DFT results

1. PtZr2S6 (P-3m1, trigonal): r2SCAN+D3(BJ) volume 21.3 Å³/atom
2. Ca2RbCsSb2 (P4mm, tetragonal): PET-MAD-S 1.6 (machine-learned potential) volume 42.2 Å³/atom
3. ZrMoS3Te (P3m1), at 4 GPa: HSE06+D3(BJ) volume 18.5 Å³/atom
4. Al3Pd2Sr (P6/mmm, hexagonal): LAK volume 19.4 Å³/atom